Calculated properties

We ran HSE on CaMgTe2 [P-421m] and found that its computed Eg^dir is 2.06 eV.
We ran HSE on KNa(BF4)2 [R-3] and found that its computed Eg^dir is 10.22 eV and its density ρ is 2.37 g/cm^3.
We ran r2SCAN+U on LiCrF6 [No. 148] and found that its computed Eg^dir is 0.80 eV.
When RuGa2 [No. 70] is calculated with r²SCAN, the computed Eg^dir is 1.11 eV.
When CdAl2SeS3 [No. 166] is calculated with HSE, the computed Eg^dir is 2.89 eV.
When CsCO [No. 139] is calculated with HSE, the computed Eg^dir is 3.68 eV.
When CdFeF4 [C2/c] is calculated with r2SCAN+U, the computed Eg^dir is 1.73 eV.
When Li2CuP [No. 63] is calculated with HSE, the computed Eg^dir is 0.90 eV and the density ρ is 3.06 g/cm^3.
When Cs2RbGdI6 [P31c] is calculated with GGA-PBE, the computed Eg^dir is 1.71 eV.
When LuOCl [R-3m] is calculated with HSE, the computed Eg^dir is 6.32 eV.
We ran HSE on CsCd3AuTe4 [No. 21] and found that its computed Eg^dir is 2.29 eV.
When CaLa2ZrO6 [No. 4] is calculated with HSE, the computed Eg^dir is 6.03 eV.